Simulation summary

PBE0-D3(BJ)//ωB97X-D3(BJ) predicts that gaseous RuCpEt(CO) (name: carbonyl(cyclopentadienyl)(ethyl)ruthenium) (remark: not checked against measurements) has a vertical ionization potential of 7.48 eV, an adiabatic ionization energy of 7.03 eV, an adiabatic electron affinity including structural rearrangement of the anion of 0.68 eV and a vertical detachment energy of the rearranged negative ion of 1.74 eV.